According to DD-PBE0 on HSE06 geometries, Si on C's site next to interstitial F in 4H-SiC (space group P63mc) (4H polytype, charge 0, spin 1/2, on the hexagonal site of C, about Cs symmetry, nucleus: Si with 3 C at 1.84 to 1.86 Å and 1 Si at 2.24 Å, 2.24 Å from the atom with the most spin) (remark: this charge is never the stable one) has a net spin on the atom (in its Voronoi cell) of 0.211 electrons.

According to HSE06 hybrid DFT, Y replacing Si (Y_Si) in zincblende Si0.5Ge0.5 (an ordered alloy, charge 0, spin 1/2, about Cs symmetry, nucleus: Si with 4 Ge at 2.37 to 2.42 Å, 2.37 Å from the atom with the most spin, mean of 2 alike) (remark: sensitive to the k-mesh) has a net spin on the atom (in its Voronoi cell) of 0.018 electrons, a net s spin on the atom (in its PAW sphere) of 0.002 electrons and a net d spin on the atom (in its PAW sphere) of 0.003 electrons.

At the r2SCAN on HSE06 geometries level, the Hf-Mg pair (Hf_Al–Mg_Al) in theta-alumina (charge -1, spin 1/2, on the Al site with 6 O at a mean 1.93 Å and the Al site with 6 O at a mean 1.93 Å, about C1 symmetry, nucleus: Al with 6 O at 1.82 to 1.94 Å, 3.04 Å from the atom with the most spin) shows a net spin on the atom (in its Voronoi cell) of 0.011 electrons.

At the HSE06 hybrid DFT level, the La-Y pair (La_Zr–Y_Hf) in ordered Hf0.5Zr0.5O2 (space group Pc, No. 7) (polar orthorhombic phase, Hf and Zr in alternate (001) planes, charge -1, spin 1/2, about C1 symmetry, nucleus: Hf with 7 O at 2.01 to 2.34 Å, 2.06 Å from the atom with the most spin) (remark: this charge is never the stable one) shows a net spin on the atom (in its Voronoi cell) of -0.012 electrons, a net s spin on the atom (in its PAW sphere) of -0.001 electrons, a net p spin on the atom (in its PAW sphere) of -0.001 electrons and a net d spin on the atom (in its PAW sphere) of -0.012 electrons.